DFT results

We ran DFT (PBEsol) on Ni2B (space group I4/mcm) (-2.4% uniaxial strain along [001]) and found that its lowest zone-center optical phonon frequency (negative if imaginary) is 163.3 cm⁻¹.

When Mg2O4Ti (space group Imma, no. 74) is calculated with r2SCAN meta-GGA, the lowest zone-center optical phonon frequency (negative if imaginary) is 173.3 cm⁻¹.

We ran DFT (PBEsol) on Ti3VIn2 (space group P4/mmm) (at 10 GPa) and found that its lowest zone-center optical phonon frequency (negative if imaginary) is 101.0 cm⁻¹.

When K2H2Se (space group C2/c) is calculated with HSE06 hybrid DFT, the lowest zone-center optical phonon frequency (negative if imaginary) is 20.81 cm⁻¹.

When MgO5Zn4 (space group R3m, no. 160) is calculated with PET-OMAD-S+D3(BJ) (machine-learned potential), the lowest zone-center optical phonon frequency (negative if imaginary) is 53.59 cm⁻¹, the average κ_L at 300 K is 28.68 W/mK, the κ_ph(300 K) perpendicular to the c axis is 31.39 W/mK, the κ_L,c(300 K) is 23.27 W/mK and the directionally averaged lattice thermal conductivity at 300 K without isotope scattering is 31.15 W/mK.

When zircon-type O4ScV is calculated with DFT (PBEsol), the lowest zone-center optical phonon frequency (negative if imaginary) is 100.0 cm⁻¹.

We ran HSE06 hybrid DFT on CuIn3As2S2 (space group P-4m2) and found that its lowest zone-center optical phonon frequency (negative if imaginary) is 48.10 cm⁻¹.

When CGeSi2 (space group Fmm2, no. 42) is calculated with GFN1-xTB (tight binding), the lowest zone-center optical phonon frequency (negative if imaginary) is 132.5 cm⁻¹.

When SrAl2S4 (space group I422) (-0.8% biaxial strain in the (110) plane) is calculated with r²SCAN+D3(BJ), the lowest zone-center optical phonon frequency (negative if imaginary) is 63.35 cm⁻¹, the relative permittivity ε_r (electronic contribution, averaged over directions) is 4.326 and the directionally averaged long-wavelength refractive index is 2.080.

We ran GAM on RuPt (space group P4/mmm) (+6.75% shear strain between [100] and [001]) and found that its lowest zone-center optical phonon frequency (negative if imaginary) is 145.9 cm⁻¹.

When Ba2LiOSb (space group P4/mmm, no. 123) is calculated with DFT (PBEsol), the lowest zone-center optical phonon frequency (negative if imaginary) is -220.4 cm⁻¹.

We ran PET-OMat-S (machine-learned potential) on Ge2W (space group I4/mmm, no. 139) and found that its lowest zone-center optical phonon frequency (negative if imaginary) is 154.7 cm⁻¹.